Task: estimate the HSE06 result for a defect pair of the hydrogen interstitial and a titanium-for-gallium substitution in monoclinic gallium sesquioxide.
Answer: net spin moment (charge +2) 0 μB and net spin moment (charge +1) 1 μB

Q: What does r2SCAN give for the (001) surface of GaVO4 (C2/m) (ending in 2 O over GaO)?
A: The surface energy is 0.44 J/m².

Q: What does RPA+ on r2SCAN's orbitals give for migration of the lithium vacancy in rhombohedral lithium metatantalate (1- charge state) (remark: not checked against measurements)?
A: The migration barrier (one hop, over the shortest distance, 3.75 Å) is 1.37 eV.

Q: What does r2SCAN+rVV10 give for the Rb2AgNbS4 (011) surface (Fddd) (top layer Rb, then S)?
A: The surface energy is 0.22 J/m².

Q: What does r2SCAN give for the BiMg2VO6 (100) surface (Pnma) (top layer O, then O and V)?
A: The filled surface states above valence top is 0.63 eV and the tensile surface stress averaged over directions is -0.7 N/m.

Q: What does r2SCAN+rVV10 give for CrSe2 (P63/mmc)?
A: The exfoliation energy is 20.5 meV/Å², the exfoliation energy is 64 meV/atom, the exfoliation energy from a better stacking is 21.3 meV/Å² and the layer ionisation energy is 5.95 eV.

Q: What does r2SCAN give for the Ba–O antisite pair in rocksalt baria (Fm-3m) (charge: 0) (remark: ends as another defect, in which an exchanged atom lies far from the site that it was given)?
A: The energy to exchange two nearby atoms is 9.52 eV.

Task: estimate the PBE0 result for a defect pair of a hafnium-for-aluminum substitution and a germanium-for-aluminum substitution in alpha-aluminum(III) oxide (R-3c) (remark: some electrons of Ge_Al–Hf_Al(-4) may be the host's own; Ge_Al–Hf_Al(-4) may not be converged; the host may rearrange around Ge_Al–Hf_Al(-4); some electrons of Ge_Al(-3) may be the host's own).
Answer: binding energy (positive if they attract) (Ge_Al(-3) + Hf_Al(-1) → Ge_Al–Hf_Al(-4)) 1.34 eV

Task: estimate the r2SCAN with HSE06 band edges result for a magnesium-for-gallium substitution in ordered Ga0.2Al0.8P (Imm2) (remark: further charges may be stable).
Answer: transition level above valence band (0/-1) 0.28 eV and transition level below conduction band (0/-1) 2.00 eV

Q: What does r2SCAN with HSE06 band edges give for N on Se's site in CuZn2InSe4 (I-42m) (in the growth that favours it most)?
A: The formation energy with Fermi level at valence band top (charge 0) is 3.27 eV and the formation energy with Fermi level at valence band top (charge -1) is 3.33 eV.

Task: estimate the HSE06 result for the (110) surface of Cu2HgSiSe3S (Cm) (ending in half a plane of Hg over Se, from the bulk band edges).
Answer: ionization potential 5.23 eV

Task: estimate the r2SCAN+rVV10 with HSE06 band edges result for a bromine-for-selenium substitution in Na3SiSe4 (P21/c) (Wyckoff site 4e at 0.14, 0.68, 0.58, growth conditions giving the lowest defect formation energy) (remark: further charges may be stable).
Answer: formation energy with Fermi level at valence band top (charge +1) 0.11 eV

Q: What does r2SCAN+U give for a neutral oxygen vacancy in alpha-nickel(II) molybdate (8j site at (0.16, 0.34, 0.58), O-rich conditions)?
A: The change of net moment is -2 μB.

Q: What does r2SCAN+rVV10 with HSE06 band edges give for a phosphorus-for-sulfur substitution in Cs2Ni3S4 (P63/mmc) (Wyckoff site 4e at 0, 0, 0.15, growth conditions giving the lowest defect formation energy)?
A: The formation energy with Fermi level in mid gap is 1.35 eV.

Q: What does r2SCAN with HSE06 band edges give for a magnesium-for-yttrium substitution in Y6SeO12 (R-3) (remark: further charges may be stable)?
A: The emission width at 300 K (electron capture at charge 0) is 0.72 eV.

Task: estimate the HSE06 result for a nitrogen-for-sulfur substitution in Mg2SnS4 (Pnma) (4c site (0.41, 0.25, 0.3)).
Answer: transition level above valence band (+3/-1) 0.73 eV and transition level below conduction band (+3/-1) 2.51 eV